compound  symmetry  theory  result
LiHo2Pt3  C2/m  r2SCAN  compression modulus 118 GPa
monoclinic AlNbO4(20-1) with a fluorite CaF2(110) overlayer  -  r2SCAN+rVV10  ideal work of separation 0.404 J/m2; shortest nearest-neighbour distance across the interface 2.25 Å; interface dipole Δ -1.40 eV